Calculated properties

AgTa (Cmmm)
functional: PBEsol+SOC
average DOS within approximately ±0.2 eV of the Fermi level: 0.666 states/eV per atom
Fermi velocity averaged over the Fermi surface: 5.444 10⁵ m/s

InN3Sc2 (P4/mmm)
functional: AM05
calculated energy gap: 0.23 eV